First-principles data

MN15-L predicts that LiCu2Ag2Zn4 (space group Immm) has a near-Fermi-level density of states (DOS, window half-width ≈ 0.4 eV) of 0.255 states/eV per atom.